H diffusion along the coherent interface of Ir(111) with Ru(0001), near-coincidence match 1:1, rotated through 0°, Ru layer strained in plane by 0.5% and 0.5% by RPBE (remark: the same calculation in r2SCAN missed its lab check; an idealized interface; the defect probably lies lower away from the interface) → energy of the interstitial H above the most stable state of H there 0.00 eV